DFT results

Crystal, Space group, Method, Largest second-harmonic d coefficient for all-parallel polarisations at a fundamental wavelength of 10600 nm [pm/V], d_powder(10600 nm) [pm/V], "NLO FOM d²/n³ (phase-matched, 10600 nm) [pm²/V²]", Highest phase-matchable effective SHG coefficient at 10600 nm [pm/V]
K2HgSnSe4, I-42m, "at 10600 nm, r2SCAN carried to HSE06's gap by Miller's rule", 15.12, 11.07, 1.377, 3.79